Calculated properties

We ran HSE12 on a neutral O interstitial in Mg2Rh (space group Cmcm) (36-atom cell) and found that its near-Fermi-level density of states (DOS, window half-width ≈ 0.4 eV) is 0.214 states/eV per atom.

When a V_Tl[0] center (site 2 of 3) in Pd₁₃Tl₉ (space group P-3m1, #164) (supercell size: 44 atoms) is calculated with GGA-PBEsol, the near-Fermi-level density of states (DOS, window half-width ≈ 0.4 eV) is 0.402 states/eV per atom.